DFT results

MgNi2O4 (I41/amd), start: HSE06 by DFT (HSE06) → HSE06 starting-point band gap for G0W0 1.80 eV